Computed values

amorphous HfO₂ sandwiched between TiN(001) electrodes with 5.2 additional O atoms/nm², Ti atom (bonded to 5 O at 1.77 to 2.49 Å and 1 N at 2.23 Å; bonded to the added O; 2.0 Å into the amorphous HfO2 from the electrode's outer plane) at interstitial O (1.5 Å into the amorphous HfO2 from the electrode's outer plane) in a stack by r²SCAN (remark: one small model of the interface; the stack has a lower, rebuilt form; includes a wider rearrangement of the stack; atoms move off their sites) → ground-state Bader charge of Ti 2.26 e, screening charge (electrons gained) on the core-hole atom in bands within roughly 1 eV of EF 0.87
clean TiN(100) slab, surface Ti atom (bonded to 5 N, and to Cl of the adsorbate; 0.1 Å above the adsorbate-free surface's top heavy atom) beside reacted HCl (split into Cl (on Ti) and H (on Ti)), surface coverage 0.86 nm⁻² by r2SCAN on r2SCAN+rVV10 geometries (remark: other products may be lower) → ground-state Bader charge of Ti 1.94 e, QTAIM charge of Ti in the presence of the core hole, including the hole's charge 1.56 e
clean C54-TiSi₂(001), surface Ti atom (bonded to 7 Si, and to Cl of the adsorbate; 0.1 Å above the adsorbate-free surface's top heavy atom) beside reacted AlMe2Cl (inserted into a surface bond), surface coverage 0.64 nm⁻² by r2SCAN on r2SCAN+rVV10 geometries (remark: the thin slab distorts; the surface is metastable, as it has a lower form; other products may be lower) → ground-state Bader charge of Ti 1.31 e, QTAIM charge of Ti in the presence of the core hole, including the hole's charge 0.92 e
one Ti atom on free-standing 1L 1H-MoS₂ with a 21.8°-misoriented 5-7 tilt boundary with S-S bonds, adsorbed state, relaxed by r2SCAN+rVV10 → Bader charge on the Ti atom 1.52 e, atomic moment of titanium by Hirshfeld analysis 0.13 μ_B, total magnetic moment 2 μ_B, closest Ti–S distance 2.39 Å, closest Ti–Mo distance 2.66 Å
RuAl (ruthenium monoaluminide) (Pm3̄m, #221), vacancy-assisted Ti migration, occupying the Al lattice site, associated with a missing Al atom by r²SCAN → QTAIM charge of Ti in the ground-state configuration 1.49 e, magnetic moment of Ti in the lowest-energy state 0.01 μ_B, relaxation volume in the lowest-energy state 1.7 Å³, d_min(Ti-Ru) in the lowest-energy configuration 2.59 Å, d_min(Ti-Al) in the lowest-energy configuration 2.97 Å
clean α-Al₂O₃(0001), Ti atom (bonded to 4 Cl, and to 3 O of the surface) of intact adsorbed TiCl4, surface coverage 0.73 nm⁻² by r2SCAN on r2SCAN+rVV10 geometries (remark: partly dissociated, with a bond stretched by over 18%) → ground-state Bader charge of Ti 2.15 e
gaseous titanium tetrabromide (TiBr4), Ti atom (bonded to 4 Br), isolated molecule by r2SCAN on r2SCAN+rVV10 geometries → ground-state Bader charge of Ti 1.83 e, QTAIM charge of Ti in the presence of the core hole, including the hole's charge 1.53 e
amorphous ZrO₂ sandwiched between TiN(001) electrodes with 5.2 additional O atoms/nm², Ti atom (bonded to 1 O at 1.83 Å and 5 N at 2.12 to 2.33 Å; in the electrode's outer plane) in a stack by r²SCAN (remark: one small model of the interface) → ground-state Bader charge of Ti 2.07 e
chlorinated rutile TiO2(110), with 2.6 terminal Cl and 2.6 bridging Cl per nm², surface Ti atom (bonded to 5 O and Cl; 2.5 Å below the surface's top heavy atom; one of 7 alike) by r2SCAN on r2SCAN+rVV10 geometries → ground-state Bader charge of Ti 2.28 e, QTAIM charge of Ti in the presence of the core hole, including the hole's charge 2.06 e, spread of initial-state Ti 2p3/2 binding-energy shifts over like sites (maximum minus minimum) 0.39 eV
an extra Ti atom in amorphous TaC, relaxed from the largest voids, mean over sites by r²SCAN (remark: a learned potential made the glass) → QTAIM charge of Ti at the equilibrium position 1.48 e, Bader atomic volume of Ti in the relaxed resting position 9.5 Å³, local magnetic moment of Ti in the relaxed position 0.0 μ_B, nearest-neighbor distance of Ti in the relaxed structure 2.07 Å
amorphous HfO2 and amorphous SiO2 between TiN(001) electrodes with 1.7 more O per nm², Ti atom (bonded to 5 N at 2.08 to 2.15 Å and 1 O at 2.14 Å; bonded to the added O; 2.1 Å into the electrode from the electrode's outer plane against the amorphous SiO2) at O on N's site (4.2 Å into the electrode from the electrode's outer plane against the amorphous HfO2) in a stack by r²SCAN (remark: one small model of the interface) → ground-state Bader charge of Ti 1.81 e
uncovered (111) face of copper, Ti atom (bonded to 4 Br, and to 3 Cu of the surface) of intact adsorbed TiBr4, surface coverage 1.14 nm⁻² by r2SCAN on r2SCAN+rVV10 geometries → ground-state Bader charge of Ti 1.61 e, QTAIM charge of Ti in the presence of the core hole, including the hole's charge 1.24 e, adsorbate Bader electron gain in the core-hole state (overstates charge transfer) 1.24
clean Si(100)-p(2×2) surface with asymmetric dimers, Ti atom (in I3Ti; bonded to 3 I, and to 3 Si of the surface) of reacted TiI4 (split into I3Ti (on Si) and I (on Si)), surface coverage 0.85 nm⁻² by r2SCAN on r2SCAN+rVV10 geometries (remark: other products may be lower; less sure, as electrons probably drifted into a level that the hole pulls down) → QTAIM charge of Ti in the presence of the core hole, including the hole's charge 1.03 e, adsorbate Bader electron gain in the core-hole state (overstates charge transfer) 0.92
amorphous WN with one added Ti atom, initially placed in the largest voids and relaxed, averaged over sites by r²SCAN (remark: a learned potential made the glass) → QTAIM charge of Ti at the equilibrium position 1.74 e, Bader atomic volume of Ti in the relaxed resting position 8.8 Å³, local magnetic moment of Ti in the relaxed position 0.0 μ_B, nearest-neighbor distance of Ti in the relaxed structure 1.97 Å
HfN (hafnium(III) nitride) (Fm3̄m, #225), Ti at the Hf position (TiHf) by r²SCAN → Bader charge on Ti 1.63 e, Ti magnetic moment 0.0 μ_B, trace of the relaxation volume tensor -3.2 Å³, nearest Ti–N separation 2.25 Å
Ru (elemental ruthenium) (P6₃/mmc, #194), Ti substituting for Ru at the I1 intrinsic stacking fault on (0001) by r²SCAN → Q_Bader(Ti), site nearest the fault plane 1.45 e, dNN(Ti), site closest to fault plane 2.68 Å, Q_Bader(Ti), far from the fault 1.45 e, nearest-neighbor distance of Ti far from the fault 2.651 Å, defect relaxation volume away from the fault, in the bulk-like region 1.8 Å³